Computed values

Calculations on MnCo2 [Fd-3m] with DFT-LDA yield a V/N of 11.1 Å³ per atom.

With SevenNet-0 (machine-learned potential), we obtain for Co3PtN [Pm-3m] (+2% biaxial strain in the (001) plane) a minimum optical phonon frequency ω_min at the Γ point (imaginary modes negative) of 89.78 cm^-1.